wz-ZnS with a cation-site Mg concentration of 8.33%, 0 GPa, Zn44Mg4S48 quasirandom supercell, single configuration by r2SCAN+rVV10 (remark: not checked against measurements) → basal-plane static dielectric constant at fixed strain 8.00, static dielectric constant parallel to c at constant strain, ε∥^S 8.48, ε∞,⊥ 5.24, electronic contribution-only relative permittivity ε∞,33, 3 ∥ c 5.35
wurtzite Al0.67Sc0.33N with 4.17% of the anions replaced by As, 0 GPa, Al32Sc16N46As2 quasirandom supercell, single configuration by DFT-HSE06 → basal-plane static dielectric constant at fixed strain 9.81, static dielectric constant parallel to c at constant strain, ε∥^S 12.61
wurtzite Al0.67Sc0.33N with silicon substituted on 12.5% of cation sites and a compensating cation-vacancy concentration of 4.17% of cation sites, 0 GPa, Al24Sc16Si6N48 quasirandom supercell, single configuration by DFT (LDA) → basal-plane static dielectric constant at fixed strain 10.25, static dielectric constant parallel to c at constant strain, ε∥^S 13.47
wurtzite GaN co-doped with Mg (16.7% of cation sites) and Si (16.7% of cation sites), film orientation (0001), -2% biaxial strain, Ga32Mg8Si8N48 simulation cell, one quasi-random structure by r2SCAN+rVV10 (remark: not checked against measurements) → basal-plane static dielectric constant at fixed strain 8.95, static dielectric constant parallel to c at constant strain, ε∥^S 10.24
wurtzite GaN with In on 33.3% of the cation sites, stress-free, one quasi-random Ga32In16N48 cell by DFT-r2SCAN (remark: not checked against measurements) → basal-plane static dielectric constant at fixed strain 10.78, static dielectric constant parallel to c at constant strain, ε∥^S 11.97
wurtzite Al0.75Sc0.25N co-doped with Mg (4.17% of cation sites) and Hf (4.17% of cation sites), 0 GPa, Al32Sc12Hf2Mg2N48 quasirandom supercell, single configuration by DFT-PBEsol → basal-plane static dielectric constant at fixed strain 9.83, static dielectric constant parallel to c at constant strain, ε∥^S 13.58
wz-GaN with a cation-site B concentration of 4.17%, film orientation (0001), -1% biaxial strain, Ga46B2N48 simulation cell, one quasi-random structure by DFT (LDA) (remark: not checked against measurements) → basal-plane static dielectric constant at fixed strain 9.52, static dielectric constant parallel to c at constant strain, ε∥^S 10.65
wurtzite GaN with Sc on 8.33% of the cation sites, (0001) film at +2% biaxial strain, one quasi-random Ga44Sc4N48 cell by DFT-r2SCAN (remark: not checked against measurements) → basal-plane static dielectric constant at fixed strain 10.53, static dielectric constant parallel to c at constant strain, ε∥^S 11.65
wz-Al0.75Sc0.25N with a cation-site B concentration of 12.5%, 0 GPa, Al30Sc12B6N48 quasirandom supercell, single configuration by DFT-r2SCAN → basal-plane static dielectric constant at fixed strain 10.58, static dielectric constant parallel to c at constant strain, ε∥^S 13.97
wurtzite Al0.75Sc0.25N with silicon substituted on 18.8% of cation sites and a compensating cation-vacancy concentration of 6.25% of cation sites, 0 GPa, Al24Sc12Si9N48 quasirandom supercell, single configuration by r2SCAN+rVV10 → basal-plane static dielectric constant at fixed strain 9.43, static dielectric constant parallel to c at constant strain, ε∥^S 16.29
wz-Ga0.75Sc0.25N containing compensating V_cation (2.08% of cation sites) and V_N (2.08% of N sites), 0 GPa, Ga35Sc12N47 quasirandom supercell, single configuration by r2SCAN+rVV10 (remark: not checked against measurements) → basal-plane static dielectric constant at fixed strain 10.48, static dielectric constant parallel to c at constant strain, ε∥^S 12.71
wurtzite AlN co-doped with Zn (16.7% of cation sites) and Si (16.7% of cation sites), film orientation (0001), 0% biaxial strain, Al32Zn8Si8N48 simulation cell, one quasi-random structure by DFT-PBEsol (remark: not checked against measurements) → basal-plane static dielectric constant at fixed strain 9.08, static dielectric constant parallel to c at constant strain, ε∥^S 10.36
wz-AlN with a cation-site Nd concentration of 8.33%, 0 GPa, Al44Nd4N48 quasirandom supercell, single configuration by DFT-PBEsol → basal-plane static dielectric constant at fixed strain 9.45, static dielectric constant parallel to c at constant strain, ε∥^S 11.34
wurtzite GaN with Dy on 16.7% of the cation sites, stress-free, one quasi-random Ga40Dy8N48 cell by DFT-r2SCAN (remark: not checked against measurements) → basal-plane static dielectric constant at fixed strain 10.64, static dielectric constant parallel to c at constant strain, ε∥^S 12.46
wurtzite AlN with Be on 12.5% of the cation sites and Hf on 12.5% of the cation sites, stress-free, one quasi-random Al36Be6Hf6N48 cell by DFT-HSE06 (remark: linear only in small fields) → basal-plane static dielectric constant at fixed strain 9.33, static dielectric constant parallel to c at constant strain, ε∥^S 17.44
wurtzite GaN with Sc on 41.7% of the cation sites, (0001) film at -2% biaxial strain, one quasi-random Ga28Sc20N48 cell by DFT-r2SCAN (remark: not checked against measurements) → basal-plane static dielectric constant at fixed strain 10.64, static dielectric constant parallel to c at constant strain, ε∥^S 12.54